- trigonal MoTiCN (P$\bar{3}$m1), point defect $\mathrm{Zr_{Ti}}$ (next to 6 N), 1/8 substitution: DFT-PBEsol density of electronic states g(E) within roughly 0.4 eV on either side of the Fermi level 0.451 states/eV per atom
- orthorhombic GaNb$_3$N (Cmcm): r²SCAN+SOC density of electronic states g(E) within roughly 0.4 eV on either side of the Fermi level 0.443 states/eV per atom